## In4GaTe4Se (Imm2), (100) surface, 6.4 Å film
DFT-PBEsol results
⟨d$_{NN}$⟩: 2.881 Å
z$_{max}$ − z$_{min}$ of the slab's atomic positions: 4.395 Å
shortest interatomic distance d$_{min}$: 2.513 Å

## F5K2Ti (Immm, no. 71), (100) face, d_slab = 9.9 Å
DFT (r2SCAN) results
⟨d$_{NN}$⟩: 2.117 Å
z$_{max}$ − z$_{min}$ of the slab's atomic positions: 8.187 Å
shortest interatomic distance d$_{min}$: 1.927 Å

## RbMgSb (P4/nmm), (100) surface, 12.1 Å film
hybrid DFT (HSE06) results
⟨d$_{NN}$⟩: 3.125 Å
z$_{max}$ − z$_{min}$ of the slab's atomic positions: 10.10 Å
shortest interatomic distance d$_{min}$: 2.765 Å

## CoFe$_{6}$, (11$\bar{2}$0)-cut slab, about 10 Å thick ({321} on the underlying cubic axes), with Mn for the outermost Fe
DFT-PBEsol results
⟨d$_{NN}$⟩: 2.391 Å
vertical distance between the top and bottom atoms: 9.628 Å
distance from a substituted site to the nearest host atom in the film: 2.373 Å

## GaNiAg$_{2}$F$_{8}$ (Cmmm), (010) slab, 7.4 Å film
DFT (r2SCAN) results
⟨d$_{NN}$⟩: 1.961 Å
z$_{max}$ − z$_{min}$ of the slab's atomic positions: 6.304 Å
shortest interatomic distance d$_{min}$: 1.876 Å

## Y$_{5}$CaSe$_{6}$ (C2/m), (010) slab, 18.1 Å film
DFT (r2SCAN) results
⟨d$_{NN}$⟩: 2.846 Å
z$_{max}$ − z$_{min}$ of the slab's atomic positions: 16.61 Å
shortest interatomic distance d$_{min}$: 2.765 Å

## Nb$_{2}$Te$_{3}$ (C2/m), (100) slab, 12.4 Å film
DFT-PBEsol results
⟨d$_{NN}$⟩: 2.764 Å
z$_{max}$ − z$_{min}$ of the slab's atomic positions: 10.25 Å
shortest interatomic distance d$_{min}$: 2.686 Å

## Ga$_{3}$FeNb$_{2}$ (P6$_{3}$/mmc), (10$\bar{1}$0) slab, 8.7 Å film
DFT-PBEsol results
⟨d$_{NN}$⟩: 2.559 Å
z$_{max}$ − z$_{min}$ of the slab's atomic positions: 7.591 Å
shortest interatomic distance d$_{min}$: 2.446 Å

## Cu2SiSe3 (Cc), (010) surface, 17.4 Å film
DFT (r2SCAN) results
⟨d$_{NN}$⟩: 2.308 Å
z$_{max}$ − z$_{min}$ of the slab's atomic positions: 16.25 Å
shortest interatomic distance d$_{min}$: 2.247 Å

## Sn$_{2}$CdAs$_{2}$ (R$\bar{3}$m), (11$\bar{2}$0) slab, 4.0 Å film
DFT (r2SCAN) results
⟨d$_{NN}$⟩: 2.636 Å
z$_{max}$ − z$_{min}$ of the slab's atomic positions: 2.145 Å
shortest interatomic distance d$_{min}$: 2.633 Å

## AuY$_{2}$P$_{2}$O (C2/m), (110) slab, 3.8 Å film
DFT (r2SCAN) results
⟨d$_{NN}$⟩: 2.191 Å
z$_{max}$ − z$_{min}$ of the slab's atomic positions: 3.990 Å
shortest interatomic distance d$_{min}$: 2.064 Å

## Li$_{4}$OBr$_{2}$ (I4/mmm), (100) slab, 7.8 Å film
hybrid DFT (HSE06) results
⟨d$_{NN}$⟩: 2.096 Å
z$_{max}$ − z$_{min}$ of the slab's atomic positions: 6.187 Å
shortest interatomic distance d$_{min}$: 1.827 Å

## CN, (010)-cut slab, about 11 Å thick, with Si for the outermost C
DFT-PBEsol results
⟨d$_{NN}$⟩: 1.452 Å
vertical distance between the top and bottom atoms: 9.874 Å
distance from a substituted site to the nearest host atom in the film: 1.670 Å

## Ni$_{4}$Ti (I4/m), (110) slab, 11.9 Å film
DFT (r2SCAN) results
⟨d$_{NN}$⟩: 2.431 Å
z$_{max}$ − z$_{min}$ of the slab's atomic positions: 10.85 Å
shortest interatomic distance d$_{min}$: 2.393 Å

## CoNi2Zn (P4/mmm), (110) surface, 5.3 Å film
DFT (r2SCAN) results
⟨d$_{NN}$⟩: 2.436 Å
z$_{max}$ − z$_{min}$ of the slab's atomic positions: 3.924 Å
shortest interatomic distance d$_{min}$: 2.408 Å

## Al$_{8}$Ag (I4/mmm), (001) slab, 8.0 Å film
DFT (r2SCAN) results
⟨d$_{NN}$⟩: 2.793 Å
z$_{max}$ − z$_{min}$ of the slab's atomic positions: 6.170 Å
shortest interatomic distance d$_{min}$: 2.779 Å